{"compound": "α-Ga4GeO8", "space_group": "C2/m", "system": "Ga on Ge's site", "method": "DD-RSH-CAM", "remark": "further charges may be stable", "zero phonon line (electron capture at charge 0) [eV]": 3.67, "relaxation energy (electron capture at charge 0) [eV]": 1.53, "mean phonon energy (electron capture at charge 0) [meV]": 54, "lower bound on the Huang Rhys factor (electron capture at charge 0)": 28.0, "classical barrier to nonradiative capture (electron capture at charge 0) [eV]": 0.76, "emission peak if radiative (electron capture at charge 0) [eV]": 2.15}
{"compound": "α-Al2O3", "space_group": "R-3c", "system": "complex formed by a calcium dopant on an aluminum site and an aluminum vacancy (CaAl–VAl)", "method": "DFT-HSE06", "remark": "Ca_Al–v_Al(-4) may not be converged; Ca_Al–v_Al can rearrange into a lower defect", "net spin moment (charge -4) [μB]": 0}
{"compound": "PtSiSb", "space_group": "Pbca", "system": "Si vacancy", "method": "r²SCAN with HSE06 band edges", "transition level above valence band (0/-1) [eV]": 0.33, "transition level below conduction band (0/-1) [eV]": 0.05}
{"compound": "Sc6Ru5Si", "space_group": "Cmmm", "system": "(100) surface, ending in Sc6Ru5Si over Sc6Ru5Si", "method": "DFT-r2SCAN", "outer atoms move out from slab middle (Si) [Å]": -0.11}
{"compound": "AgGaTe2", "space_group": "P-4m2", "method": "r²SCAN+rVV10", "formation energy [eV/atom]": -0.3, "measured": "AgGaTe2 (I-42d): formation enthalpy -119.6 kJ/mol (298 K, EMF)"}
{"compound": "olivine-type Ca2SiS4", "system": "sulfur on the silicon site (SSi), in the growth that favours it most", "method": "r²SCAN with HSE06 band edges", "formation energy with Fermi level at valence band top (charge -4) [eV]": 13.77}
{"compound": "BaPtZnSn2", "space_group": "P4/nmm", "system": "neutral Pt vacancy, Pt-rich", "method": "DFT-r2SCAN", "formation energy [eV]": 2.2}
{"compound": "GaPSeS3", "space_group": "P1", "system": "hydrogen interstitial (H_i)", "method": "r²SCAN with HSE06 band edges", "remark": "further charges may be stable", "transition level above valence band (+1/-1) [eV]": 1.78, "transition level below conduction band (+1/-1) [eV]": 1.35}
{"compound": "Ga5Ba6N", "space_group": "R-3c", "system": "(10-14) surface, Ba-terminated, with Ba and 2 Ga beneath", "method": "DFT-r2SCAN", "surface energy [J/m2]": 0.5}
{"compound": "kagome Sn2Fe3", "space_group": "R-3m", "system": "(0001) surface, Sn-terminated, with Sn beneath", "method": "DFT-r2SCAN", "work function [eV]": 4.5}
{"compound": "ThP7", "space_group": "P212121", "system": "(001) surface, P-terminated, with P and P beneath", "method": "DFT-r2SCAN", "outer atoms move out from slab middle (P) [Å]": 0.28}
{"compound": "CuBSe2", "space_group": "Pna21", "system": "selenium on the boron site (SeB)", "method": "DFT-HSE06", "remark": "further charges may be stable", "transition level above valence band (+1/0) [eV]": 0.30, "transition level below conduction band (+1/0) [eV]": 2.31, "transition level above valence band (0/-1) [eV]": 0.72, "transition level below conduction band (0/-1) [eV]": 1.89, "transition level above valence band (-1/-3) [eV]": 1.87, "transition level below conduction band (-1/-3) [eV]": 0.73}
{"compound": "SrRu0.25V0.75O3", "space_group": "Pm-3m", "system": "random substitutional alloy", "method": "r²SCAN+U", "mean nearest neighbour distances (V–O) [Å]": 1.93, "mean nearest neighbour distances (Ru–O) [Å]": 1.98}
{"compound": "half-Heusler PtYSb", "system": "hydrogen interstitial (H_i), in the growth that favours it most", "method": "r²SCAN with HSE06 band edges", "formation energy with Fermi level at valence band top (charge +1) [eV]": 1.58, "formation energy with Fermi level at valence band top (charge -1) [eV]": 2.00}
{"compound": "NiAg3Cl8", "space_group": "C2/m", "method": "r²SCAN+U+rVV10", "formation energy [eV/atom]": -0.6}
{"compound": "Al2Ag3La", "space_group": "P6/mmm", "system": "(0001) surface, terminated by a half-occupied layer of Ag, with LaAl2 beneath", "method": "DFT-r2SCAN", "surface energy [J/m2]": 1.2}
{"compound": "L21 InPd2Sc", "system": "(111) surface, terminated by a half-occupied layer of Pd, with Sc beneath", "method": "DFT-r2SCAN", "work function [eV]": 3.6}
{"compound": "La4Si2O7S3", "space_group": "I41/amd", "system": "neutral oxygen vacancy (VO), site 8e at 0 0.25 0.14, O-rich", "method": "DFT-r2SCAN", "unrelaxed formation energy [eV]": 6.44, "change of net moment [μB]": 0.0}
{"compound": "CdCu2SiSe4", "space_group": "I-42m", "system": "(102) surface, Se-terminated, with Cu2CdSiSe2 beneath", "method": "DFT-r2SCAN", "outer atoms move out from slab middle (Se) [Å]": -0.05}
{"compound": "Ba2ZnO3", "space_group": "C2/c", "system": "(10-1) surface, ending in BaZn over BaO2, from the bulk band edges", "method": "DFT-r2SCAN", "ionization potential [eV]": 3.5}
{"compound": "CuNa2KO2", "space_group": "I4mm", "system": "(100) surface, CuNa2KO2-terminated, with CuNa2KO2 beneath, from the bulk band edges", "method": "DFT-HSE06", "ionization potential [eV]": 3.9}
{"compound": "CoBa3Sb2O9", "space_group": "P63/mmc", "system": "(10-10) surface, terminated by a half-occupied layer of Ba2Co2, with O beneath", "method": "r²SCAN+U", "moment within spheres of topmost atoms (Co) [μB]": 2.36}
{"compound": "LuNaS2", "space_group": "R-3m", "system": "lutetium on the sodium site (LuNa), in the growth that favours it most", "method": "r²SCAN with HSE06 band edges", "remark": "further charges may be stable", "formation energy with Fermi level at valence band top (charge +2) [eV]": -5.30, "formation energy with Fermi level at valence band top (charge +1) [eV]": -2.22, "formation energy with Fermi level at valence band top (charge 0) [eV]": 1.01}
{"compound": "RuPS", "space_group": "P21/c", "system": "sulfur vacancy (VS)", "method": "DFT-HSE06", "transition level above valence band (-1/-2) [eV]": 0.90, "transition level below conduction band (-1/-2) [eV]": 0.34}
{"compound": "ZnInGaO4", "space_group": "R3m", "system": "Ir on In's site", "method": "r²SCAN with HSE06 band edges", "unpaired electrons (charge +3)": 3, "unpaired electrons (charge +2)": 2, "unpaired electrons (charge +1)": 1, "unpaired electrons (charge 0)": 0.00}
{"compound": "Sn2TiO4", "space_group": "P42/mbc", "system": "oxygen vacancy (VO), site 8g at 0.34 0.84 0.25", "method": "DFT-HSE06", "remark": "further charges may be stable", "transition level above valence band (+2/+1) [eV]": 0.80, "transition level below conduction band (+2/+1) [eV]": 1.15, "transition level above valence band (+1/0) [eV]": 1.30, "transition level below conduction band (+1/0) [eV]": 0.66}
{"compound": "MgCu2GeSe4", "space_group": "I-42m", "system": "(101) surface, terminated by a half-occupied layer of Mg, with Se beneath, from the bulk band edges", "method": "DFT-r2SCAN", "ionization potential [eV]": 5.4}
{"compound": "wolframite InTaO4", "space_group": "P2/c", "system": "(010) surface, ending in 2 O over In, from the bulk band edges", "method": "DFT-HSE06", "ionization potential [eV]": 8.0}
{"compound": "Zn3P2S8", "space_group": "P-4n2", "system": "sulfur self-interstitial (S_i)", "method": "r²SCAN with HSE06 band edges", "remark": "further charges may be stable", "transition level above valence band (+2/0) [eV]": 0.56, "transition level below conduction band (+2/0) [eV]": 2.90, "transition level above valence band (0/-2) [eV]": 2.69, "transition level below conduction band (0/-2) [eV]": 0.77}
{"compound": "trigonal Ge4Sb2Te7", "system": "(0001) surface, Te-terminated, with Sb beneath", "method": "r²SCAN+rVV10", "outer atoms move out from slab middle (Te) [Å]": 0.01}
{"compound": "Ni3Ti-type Pd3Ti", "system": "neutral palladium vacancy (VPd), site 6g at 0.5 0 0, Pd-rich", "method": "DFT-r2SCAN", "formation energy [eV]": 2.0}
{"compound": "β-CrAsO4", "system": "(010) surface, terminated by a half-occupied layer of Cr, with O beneath, from the bulk band edges", "method": "DFT-HSE06", "ionization potential [eV]": 6.8}